Simulation summary

DFT-LDA predicts that InAl2Sb3 (space group P3m1) has a mean atomic volume of 30.4 A^3/atom.

DFT (PBEsol) gives tetragonal GeOSe (space group #129) a mean atomic volume of 18.8 A^3/atom.